Crystal  Space group  System  experimental value  Method  Result
K2O6BrCl  R3m, #160  -  -  PBEsol  computed max. energy gap near EF 4.318 eV; computed HOMO-LUMO gap 4.318 eV
CaMn2PAs  P3m1, #156  Cd-on-Ca substitution, 1 in 6  -  LDA  near-Fermi-level density of states (DOS, window half-width ≈ 0.4 eV) 0.839 states/eV per atom; electron spin polarization in an energy window around EF -1.56 %; total magnetization of the cell 16.01 Bohr magnetons; largest local spin magnetic moment μ_spin 1.537 Bohr magnetons
purple plague (AuAl2)  -  (111) facet, 6.9 Å film  -  LDA  workfunction 4.6 eV
NiAl3  Cmmm  neutral Al vacancy (next to 8 Al and 4 Ni), 32-atom cell  -  AM05  near-Fermi-level density of states (DOS, window half-width ≈ 0.4 eV) 0.400 states/eV per atom
WMoSi4  C2/m  -  -  PBE  heat of formation -0.4 eV atom⁻¹
Al8P3As5  Cm, #8  neutral vacant Al site (site 1 of 8), 32-atom cell, from the pure elements  -  PBE  defect formation energy 3.9 eV
WC-type NbN  P-6m2, #187  (11-20) facet, 8.9 Å film  NbN (phase not stated): work function 3.92 eV  PBEsol  workfunction 4.1 eV
CrW3C2N2  Fmm2  neutral Cr-on-W antisite (next to 4 C and 2 N), under -2.4% of biaxial strain in the (001) plane (on the ordered crystal's own axes), 24-atom cell  -  PBEsol  near-Fermi-level density of states (DOS, window half-width ≈ 0.4 eV) 0.374 states/eV per atom